[transition-state theory on optB88-vdW//r²SCAN+rVV10] amorphous HfO2 with 6.7 OH/nm², reaction O-H* + HfCp2Me2 → O-Hf(C5H5)2Me* + CH4 (HfCp2Me2 = bis(cyclopentadienyl)dimethylhafnium) at a full inhibitor layer of acetylacetone (enol) (bound by Hacac + OH* → C5H7O2* + H2O; 3.3 per nm²), less one molecule per cell,, 1.19 nm² cell, gas at 10 Pa (remark: not checked against measurements; a higher saddle may lie on the way; a spectator ligand has slipped on or left its metal; an unconfirmed saddle; one patch of a glass that a learned potential made; the separated products may be too high; with estimated vibrations): log10 of the net rate per site in s⁻¹, ignoring competing reactions (150 °C) = -23.1, log10 of the net rate per site in s⁻¹, ignoring competing reactions (250 °C) = -19.2, log10 of the net rate per site in s⁻¹, ignoring competing reactions (350 °C) = -16.6
[transition-state theory on ωB97M-V//r²SCAN+rVV10] Si-CH3-terminated amorphous SiO2 (4.1 groups per nm²), reaction MoOCl4 → MoOCl4* (with its Mo=O added across a bond of the surface's Si, which opens), 1.45 nm² cell, gas at 10 Pa (remark: r2SCAN+rVV10 missed its lab check on sticking probabilities; an unconfirmed saddle; may include the release of crowding strain; one patch of a glass that a learned potential made; the product can fall back, so it assumes a further step that takes 1 s; the slab may have a lower form; with estimated vibrations): log10 of the net rate per site in s⁻¹, ignoring competing reactions (150 °C) = -19.5, log10 of the net rate per site in s⁻¹, ignoring competing reactions (250 °C) = -18.3, log10 of the net rate per site in s⁻¹, ignoring competing reactions (350 °C) = -17.5, log10 of the net rate per site in s⁻¹, ignoring competing reactions (450 °C) = -16.9
[transition-state theory on ωB97M-V//r²SCAN+rVV10] amorphous Al2O3 with 7.2 OH per nm², reaction [C2H5O]* + Hf(NMe2)4 → NMe2* + [C2H5O]Hf(NMe2)3 (Hf(NMe2)4 = tetrakis(dimethylamido)hafnium) at a full inhibitor layer of ethanol (bound by EtOH + OH* → C2H5O* + H2O; 5.4 per nm²), less one molecule per cell,, 1.11 nm² cell, gas at 10 Pa (remark: not checked against measurements; from a constrained structure, not a true saddle; one patch of a glass that a learned potential made; the separated products may be too high; the slab has a lower form; with estimated vibrations): log10 of the net rate per site in s⁻¹, ignoring competing reactions (150 °C) = -7.7, log10 of the net rate per site in s⁻¹, ignoring competing reactions (250 °C) = -7.3, log10 of the net rate per site in s⁻¹, ignoring competing reactions (350 °C) = -7.0
[transition-state theory on rev-vdW-DF2//r²SCAN+rVV10] pristine Cu(111), reaction Hf(OtBu)4 → C16H35HfO4* + H* (by C-H scission; Hf(OtBu)4 = tetrakis(tert-butoxo)hafnium) at a full inhibitor layer of pyridine (bound by pyridine → C5H4N* + ½ H2; 4.7 per nm²), 1.48 nm² cell, gas at 10 Pa (remark: not checked against measurements; a higher saddle may lie on the way; assumes that the H is carried off; the inhibitors move aside, over an unknown barrier; with estimated vibrations): log10 of the net rate per site in s⁻¹, ignoring competing reactions (150 °C) = -35.7, log10 of the net rate per site in s⁻¹, ignoring competing reactions (250 °C) = -30.0, log10 of the net rate per site in s⁻¹, ignoring competing reactions (350 °C) = -26.0
[transition-state theory on r²SCAN+rVV10] pristine Ru(0001), reaction Hf(NMe2)4 → C8H23HfN4* + H* (by C-H scission; Hf(NMe2)4 = tetrakis(dimethylamido)hafnium) at a full inhibitor layer of 1,2,4-triazole (bound by triazole → C2H3N3*; 3.8 per nm²), 1.57 nm² cell, gas at 10 Pa (remark: not checked against measurements; assumes that the H is carried off; with estimated vibrations): log10 of the net rate per site in s⁻¹, ignoring competing reactions (150 °C) = 2.1, log10 of the net rate per site in s⁻¹, ignoring competing reactions (250 °C) = 0.4, log10 of the net rate per site in s⁻¹, ignoring competing reactions (350 °C) = -0.7
[transition-state theory on r²SCAN+rVV10] amorphous Si3N4 with 4.3 NH2 and 4.3 NH per 100 Å² of surface, reaction [C2H2N3]* + Ru(EtCp)2 → EtCp* + [C2H2N3]Ru(EtCp) (Ru(EtCp)2 = bis(ethylcyclopentadienyl)ruthenium) at a full inhibitor layer of 1,2,4-triazole (bound by triazole + NH2* → C2H2N3* + NH3; 3.4 per nm²), 1.16 nm² cell, gas at 10 Pa (remark: not checked against measurements; from a constrained structure, not a true saddle; its edge-sharing tetrahedra may be unusually reactive; one patch of a glass that a learned potential made; the final products' energy is unknown; the slab has a lower form; with estimated vibrations): log10 of the net rate per site in s⁻¹, ignoring competing reactions (150 °C) = -50.8, log10 of the net rate per site in s⁻¹, ignoring competing reactions (250 °C) = -41.4, log10 of the net rate per site in s⁻¹, ignoring competing reactions (350 °C) = -34.9
[transition-state theory on rev-vdW-DF2//r²SCAN+rVV10] bare (100) face of TiN, reaction [C2H6N]* + Ru(dmbd)(CO)3 → [C2H6N]Ru(dmbd)(CO)2* + CO (Ru(dmbd)(CO)3 = tricarbonyl(2,3-dimethylbutadiene)ruthenium) at a full inhibitor layer of bis(dimethylamino)dimethylsilane (bound by SiMe2(NMe2)2 → SiC4H12N* + C2H6N*; 1.1 per nm²), less one molecule per cell,, 1.78 nm² cell, gas at 10 Pa (remark: not checked against measurements; a lower path may exist; from a constrained structure, not a true saddle; with estimated vibrations): log10 of the net rate per site in s⁻¹, ignoring competing reactions (150 °C) = -23.5, log10 of the net rate per site in s⁻¹, ignoring competing reactions (250 °C) = -19.7, log10 of the net rate per site in s⁻¹, ignoring competing reactions (350 °C) = -17.1
[transition-state theory on rev-vdW-DF2//r²SCAN+rVV10] clean TiSi2(001) with the C54 structure, reaction Hf(OiPr)4 → C12H27HfO4* + H* (by C-H scission; Hf(OiPr)4 = tetraisopropoxohafnium), 1.57 nm² cell, gas at 10 Pa (remark: this method missed its lab check on sticking probabilities; assumes that the H is carried off; includes a rearrangement of the surface; the slab has a lower form; with estimated vibrations): log10 of the net rate per site in s⁻¹, ignoring competing reactions (150 °C) = 1.3, log10 of the net rate per site in s⁻¹, ignoring competing reactions (250 °C) = 3.3, log10 of the net rate per site in s⁻¹, ignoring competing reactions (350 °C) = 3.9, log10 of the net rate per site in s⁻¹, ignoring competing reactions (450 °C) = 4.0
[transition-state theory on r²SCAN+rVV10] pristine W(110), reaction Mo(PhEt)2 → C16H19Mo* + H* (by C-H scission; Mo(PhEt)2 = bis(ethylbenzene)molybdenum) at a full inhibitor layer of butylphosphonic acid (bound by BuPO3H2 → PC4H10O3* + ½ H2; 5.4 per nm²), less one molecule per cell,, 1.48 nm² cell, gas at 10 Pa (remark: not checked against measurements; an unconfirmed saddle; assumes that the H is carried off; the reference layer relaxed to a lower form; with estimated vibrations): log10 of the net rate per site in s⁻¹, ignoring competing reactions (150 °C) = -19.8, log10 of the net rate per site in s⁻¹, ignoring competing reactions (250 °C) = -16.6, log10 of the net rate per site in s⁻¹, ignoring competing reactions (350 °C) = -14.4
[transition-state theory on rev-vdW-DF2//r²SCAN+rVV10] amorphous TiO2 with 4.1 OH per nm², reaction O-H* + HfCl4 → O-HfCl3* + HCl at a full inhibitor layer of butanethiol (bound by BuSH + OH* → C4H9S* + H2O; 2.7 per nm²), 1.46 nm² cell, gas at 10 Pa (remark: not checked against measurements; an unconfirmed saddle; one patch of a glass that a learned potential made; with estimated vibrations): log10 of the net rate per site in s⁻¹, ignoring competing reactions (150 °C) = 1.2, log10 of the net rate per site in s⁻¹, ignoring competing reactions (250 °C) = 3.7, log10 of the net rate per site in s⁻¹, ignoring competing reactions (350 °C) = 4.0
[transition-state theory on HSE06-D3(BJ)//r²SCAN+rVV10] Si(100)-(2×1), with one H on each dimer atom, reaction Si-H* + Hf(NMe2)4 → Si-NMe2* + HfH(NMe2)3 (Hf(NMe2)4 = tetrakis(dimethylamido)hafnium) at a full inhibitor layer of butylphosphonic acid (bound by BuPO3H2 + H* → PC4H10O3* + H2; 5.1 per nm²), less one molecule per cell,, 1.18 nm² cell, gas at 10 Pa (remark: not checked against measurements; a structure isn't fully relaxed; a surface atom is drawn up, over an unknown barrier; from a constrained structure, not a true saddle; other bonds change too; the final products' energy is unknown; with estimated vibrations): log10 of the net rate per site in s⁻¹, ignoring competing reactions (150 °C) = -56.1, log10 of the net rate per site in s⁻¹, ignoring competing reactions (250 °C) = -46.5, log10 of the net rate per site in s⁻¹, ignoring competing reactions (350 °C) = -40.0
[transition-state theory on HSE06-D3(BJ)//r²SCAN+rVV10] amorphous MoO3 slab with a surface OH density of 4.1 per nm², modeling the native oxide on molybdenum, reaction Ru(C6H6)(chd) → C12H13Ru* + H* (by C-H scission; Ru(C6H6)(chd) = (benzene)(1,3-cyclohexadiene)ruthenium), 1.46 nm² cell, gas at 10 Pa (remark: r2SCAN+rVV10 missed its lab check on sticking probabilities; a by-product's leaving isn't counted; a lower path may exist; an upper limit; its electronic state is in doubt; one patch of a glass that a learned potential made; the product can fall back, so it assumes a further step that takes 1 s; with estimated vibrations): log10 of the net rate per site in s⁻¹, ignoring competing reactions (150 °C) = -4.9, log10 of the net rate per site in s⁻¹, ignoring competing reactions (250 °C) = -4.4, log10 of the net rate per site in s⁻¹, ignoring competing reactions (350 °C) = -5.8, log10 of the net rate per site in s⁻¹, ignoring competing reactions (450 °C) = -7.1
[transition-state theory on r²SCAN+rVV10] pristine Mo(110), reaction [C2H5O]* + Ru(EtCp)2 → EtCp* + [C2H5O]Ru(EtCp) (Ru(EtCp)2 = bis(ethylcyclopentadienyl)ruthenium) at a full inhibitor layer of ethanol (bound by EtOH → C2H5O* + ½ H2; 5.9 per nm²), 1.54 nm² cell, gas at 10 Pa (remark: not checked against measurements; a structure isn't fully relaxed; an inhibitor lifts off the surface, over an unknown barrier; from a constrained structure, not a true saddle; the final products' energy is unknown; with estimated vibrations): log10 of the net rate per site in s⁻¹, ignoring competing reactions (150 °C) = -56.9, log10 of the net rate per site in s⁻¹, ignoring competing reactions (250 °C) = -46.3, log10 of the net rate per site in s⁻¹, ignoring competing reactions (350 °C) = -39.1
[transition-state theory on rev-vdW-DF2//r²SCAN+rVV10] native-oxide model for ruthenium consisting of a disordered RuO2 layer on Ru(0001) with 3.8 OH per square nanometre, reaction Hacac → acac* + H* (by O-H scission; Hacac = acetylacetone (enol)), 1.57 nm² cell, gas at 10 Pa (remark: this method missed its lab check on sticking probabilities; a lower path may exist; its electronic state is in doubt; one patch of a glass that a learned potential made; the product can fall back, so it assumes a further step that takes 1 s): log10 of the net rate per site in s⁻¹, ignoring competing reactions (150 °C) = -4.6, log10 of the net rate per site in s⁻¹, ignoring competing reactions (250 °C) = -6.6, log10 of the net rate per site in s⁻¹, ignoring competing reactions (350 °C) = -7.9, log10 of the net rate per site in s⁻¹, ignoring competing reactions (450 °C) = -8.8